{"formula": "CaCo(SO₄)₂", "sg": "C2/m", "xc": "r2SCAN+U shifted to the HSE06 gap", "long-wavelength refractive index": 1.65, "electronic part of the relative permittivity (εel)": 2.71, "n(589 nm)": 1.66, "long-wavelength birefringence": 0.026, "birefringence at 589 nm": 0.027, "reciprocal dispersive power": 68}
{"formula": "Na₃Y₂BiSe₆", "sg": "C2/m", "xc": "r2SCAN shifted to the HSE06 gap+SOC", "long-wavelength refractive index": 2.61, "electronic part of the relative permittivity (εel)": 6.79, "n(589 nm)": 2.90, "long-wavelength birefringence": 0.175, "birefringence at 589 nm": 0.261, "reciprocal dispersive power": 4.9}
{"formula": "Zr₂ON₂", "sg": "P1", "xc": "r2SCAN shifted to the HSE06 gap", "long-wavelength refractive index": 2.58, "electronic part of the relative permittivity (εel)": 6.63, "n(589 nm)": 2.71, "long-wavelength birefringence": 0.033, "birefringence at 589 nm": 0.040, "reciprocal dispersive power": 15}
{"formula": "CeP₂O₆F₂", "sg": "P3̄m1", "xc": "r2SCAN+rVV10 shifted to the HSE06 gap", "long-wavelength refractive index": 1.75, "electronic part of the relative permittivity (εel)": 3.05, "n(589 nm)": 1.81, "long-wavelength birefringence": 0.142, "birefringence at 589 nm": 0.177, "reciprocal dispersive power": 13}